DFT results

## monoclinic ZrO2 (P21/c), N on O's site next to interstitial F, charge -1, spin 1/2, on the O site with 3 Zr at a mean 2.09 Å, about C1 symmetry, nucleus: Zr with 6 O at 2.05 to 2.32 Å and 1 N at 2.18 Å, 2.18 Å from the atom with the most spin
r2SCAN on HSE06 geometries results
remark: this charge is never the stable one; the isotropic part is numerically unsure by about 3 MHz; the isotropic part lacks core polarization; in a test radical the isotropic part was over 25% off the all-electron value
isotropic hyperfine parameter a for zirconium-91: 10.7 MHz

## ordered Hf$_{0.5}$Zr$_{0.5}$O$_{2}$ (Pc), silicon–silicon complex ($\mathrm{Si_{Hf}}$–$\mathrm{Si_{Hf}}$), polar orthorhombic phase, Hf and Zr in alternate (001) planes, charge +1, spin 1/2, about C1 symmetry, nucleus: Zr with 7 O at 2.09 to 2.29 Å, 3.7 Å from the atom with the most spin
HSE06 results
remark: a lower, rearranged state exists; the isotropic part is numerically unsure by about 3 MHz; the isotropic part lacks core polarization
isotropic hyperfine parameter a for zirconium-91: 2.49 MHz